a-InGaZnO$_4$ at a low density of 4.75 g/cm³, O atom (bonded to 3 Ga at 1.88 to 2.04 Å), pristine, quenched model 7
functional: r²SCAN
remark: such values missed their lab check; a learned potential made the glass
¹⁷O quadrupolar coupling constant C_Q: 5.71 MHz
asymmetry parameter η of the electric field gradient tensor: 0.16